DFT results

formula & space group & functional & remark & K/G & speed of sound (longitudinal) [km/s] & v$_t$ [km/s] & v$_m$ [km/s] & Debye temperature T$_D$ [K] & minimum lattice thermal conductivity κ$_{min}$ [W/mK] \\
\hline
Sc$_2$(CN$_2$)$_3$ & No. 167 & DFT (r2SCAN) & - & 2.78 & 7.45 & 3.67 & 4.12 & 515 & 1.5 \\
Fe-Al compound FeAl$_3$ & No. 136 & DFT (r2SCAN) & - & 1.47 & 7.86 & 4.70 & 5.20 & 624 & 1.6 \\
Sr2LaRh9 & R-3m & DFT (r2SCAN) & metallic, and in good metals electrons carry most of the heat & 3.01 & 4.58 & 2.20 & 2.47 & 280 & 0.72 \\
Zn$_3$SnS$_2$F$_6$ & No. 164 & DFT (r2SCAN) & - & 1.82 & 4.16 & 2.35 & 2.61 & 314 & 0.81 \\
Pd-Pt-Bi compound Pd$_8$Pt$_2$Bi & No. 12 & DFT (r2SCAN) & metallic, and in good metals electrons carry most of the heat & 4.60 & 4.11 & 1.69 & 1.91 & 227 & 0.66 \\
Mn2AsPO7 & Cm & r2SCAN+U & - & 2.46 & 6.42 & 3.30 & 3.69 & 479 & 1.4 \\
Ta-Ru-Rh-Zn compound TaRuRhZn & No. 216 & DFT (r2SCAN) & metallic, and in good metals electrons carry most of the heat & 2.17 & 5.56 & 2.97 & 3.32 & 406 & 1.1 \\
Sc6Bi2SbSe3 & C2/m & DFT (r2SCAN) & metallic, and in good metals electrons carry most of the heat & 1.64 & 4.66 & 2.70 & 3.00 & 312 & 0.69 \\